First-principles data

Compound & Symmetry & System & Functional & Remark & Result \\
\hline
bulk diffusion of H in Ir & - & - & DFT (PBEsol) & the same calculation in r2SCAN missed its lab check & energy of H in the substitutional position above its ground-state configuration there 0.99 eV; energy difference between interstitial H and the most stable state of H there 0.00 eV \\
Si0.5Ge0.5(100) bearing OH at the Si end and H at the Ge end of each dimer, zigzagging along the dimer row & - & band of the bend of OH bonded to Si (mixed with the Si-O stretch of OH bonded to Si; motion of the slab's own bonds; one mode per cell) at the reacting site before the step O-H* + MoO2Cl2 → O-MoO2Cl* + HCl, A_cell = 1.2 nm² & DFT (PBEsol) & not checked against measurements; one random arrangement of the alloy & out-of-plane IR intensity per cell 2.6 km/mol \\
4H-SiC & P6_3mc, #186 & Ti at the Si position neighboring O at the C position, 4H polytype, charge -1, spin 1/2, on the hexagonal site of C and the quasi-cubic site of Si, about Cs symmetry, nucleus: Ti with 1 O at 2.04 Å, 3 C at 2.07 to 2.30 Å and 1 Si at 2.61 Å, part of the defect and with the most spin & HSE06 hybrid DFT & transition-metal guests' couplings missed their lab check; much of the isotropic part may be the PAW potential's error; the orbital term is left out, and may be large & principal titanium-47 hyperfine parameter closest to zero 9.50 MHz; ⁴⁷Ti principal hyperfine coupling constant (intermediate in magnitude) 12.4 MHz; largest-magnitude principal value of the ⁴⁷Ti hyperfine tensor 48.3 MHz; a_iso^core(⁴⁷Ti) 47.8 MHz \\
amorphous Ga-Zn oxide (Ga:Zn = 1:2) & - & Zn atom (bonded to 4 O; 2.60 Å from the defect) at interstitial H (charge -1; as a hydroxyl; nearest metals Zn at 2.5 Å, Ga at 2.5 Å, Zn at 2.6 Å, Ga at 2.7 Å and Zn at 2.8 Å) & r2SCAN meta-GGA & not checked against measurements; a learned potential made the glass; it may ionize in a larger cell; metals trap two of the electrons, and in HSE06 such forms are almost never as stable as charge +1; without the cell's charged background, about 0.2 eV higher per unit of positive charge; with the core hole its sign may differ & initial-state zinc 1s core-electron binding energy minus its mean value in the film without defects -0.25 eV; Zn 1s binding energy shift in the initial-state approximation, relative to the same atom without the defect 0.26 eV \\
alpha-Al2O3 & R-3c, #167 & O self-interstitial neighboring Cl at the O position, charge 0, spin 1/2, about C1 symmetry, nucleus: O with 3 Al at 1.81 to 1.98 Å and 1 O at 1.86 Å, part of the defect, 1.86 Å from the atom with the most spin & PBEsol on HSE06 geometries & this charge is never the stable one & a_iso(¹⁷O) -51.8 MHz; A_dip(¹⁷O) (A∥ = A_iso + 2A_dip) -75.6 MHz; e²qQ/h for ¹⁷O -4.92 MHz; net unpaired spin inside the atomic Voronoi polyhedron 0.435 electrons \\
glassy Hf2Si2O5N2 & - & reaction Si-O + H2 → Si-H + H-O of one molecule with one Si-O bond, attack on Si bonded to 2 O and 2 N at one representative 1.66 Å bond, displacing O bonded to 1 Si and 2 Hf at 92° and 97° to the breaking bond & r²SCAN+rVV10 & a learned potential made the glass; other bonds change too & ZPE correction to the reaction energy (from the gas-phase molecule and pristine glass) 0.28 eV \\
amorphous Ga2O3 & - & H atom (neighbours Ga at 1.56 Å (which has 3 O); nearest O at 2.41 and 2.62 Å) at an O vacancy holding one H (charge 0; as H on metal; the missing O was bonded to 3 Ga; nearest metals Ga at 1.8 Å, Ga at 2.3 Å, Ga at 2.8 Å, Ga at 3.1 Å and Ga at 3.6 Å) & HSE06 on r²SCAN geometries & a learned potential made the glass; this form is never the stable one in HSE06 & atomic s spin population ρ_s in the PAW sphere 0.001 electrons \\
α-cristobalite SiO2(101) surface with 4.9 single silanols/nm² & - & etch step (*O)2HfF2 + HF(g) → (*O)HfF3 + *OH (HF breaking the Hf-O back bond; once the site has reacted with 1 HF; Hf in place of the reacting Si atom; the site also has a dative bond to *OH), 1.63 nm² slab model & r²SCAN+rVV10 & the path runs on past a lower adduct & ΔZPE of reaction, from isolated reactants to product 0.10 eV \\
amorphous Ga-Zn-O with Ga:Zn = 1:5 & - & Zn atom (bonded to 5 O; to 4 O without the defect; 3.57 Å from the defect) at interstitial H (charge -1; as a hydroxyl; nearest metals Zn at 2.4 Å, Zn at 2.6 Å, Zn at 2.7 Å, Zn at 2.7 Å and Zn at 2.7 Å) & r2SCAN meta-GGA & not checked against measurements; a learned potential made the glass; metals trap two of the electrons, and in HSE06 such forms are almost never as stable as charge +1; includes a lasting rearrangement of the glass; without the cell's charged background, about 0.2 eV higher per unit of positive charge; with the core hole its sign may differ & initial-state zinc 1s core-electron binding energy minus its mean value in the film without defects 0.10 eV; Zn 1s binding energy shift in the initial-state approximation, relative to the same atom without the defect -0.44 eV \\
w-AlN & - & Na at the Al position, net magnetization 2 μB (q = 0), 1 μB (q = -1), metastable geometry for q = -1 & r2SCAN meta-GGA & this method missed its lab check & (0/−) level relative to the valence band maximum 0.95 eV; (0/−) level's depth below the conduction band minimum 3.96 eV \\
(2×1)-reconstructed Si(100) surface with each dimer atom capped by a single H & - & etch step (*Si)2(*SiH)Si• + F2(g) → (*Si)2(*SiH)SiF + F(g) (the dangling bond taking F from F2), 1.18 nm² slab model & HSE06-D3(BJ)//r²SCAN+rVV10 with a ωB97M-V cluster correction & not checked against measurements; other bonds change too & reaction energy from separated reactants to separated products -4.35 eV; relative energy of the adsorbed product state (separated reactants = 0) -8.29 eV; desorption energy of the gas-phase product 3.94 eV \\
adsorbate-free Cu(111) & - & band of the antisymmetric deformation of CH3 bonded to N (the lower in wavenumber of 2 such; one mode per cell) at the reacting site after the step SiMe3(NMe2) → SiMe3* + NMe2*, A_cell = 0.9 nm² & DFT (PBEsol) & such values missed their lab check in r2SCAN+rVV10; the product may have lower forms & harmonic normal-mode frequency 1330 cm-1 \\